orthorhombic Nb2TaVGe2 [Immm] / r²SCAN / mass density 9.601 g/cm3 / mean nearest-neighbour (NN) spacing 2.632 angstrom / length of lattice vector a 3.527 angstrom / b-axis lattice constant 3.883 angstrom / length of lattice vector c 14.22 angstrom / ⟨d⟩ from the Nb site to its 5 NNs 2.686 angstrom
hexagonal MgYAg2 [P63/mmc] / r²SCAN / mass density 6.286 g/cm3 / mean nearest-neighbour (NN) spacing 2.880 angstrom / length of lattice vector a 4.714 angstrom / length of lattice vector c 9.030 angstrom / ⟨d⟩ from the Ag site to its 11 NNs 3.016 angstrom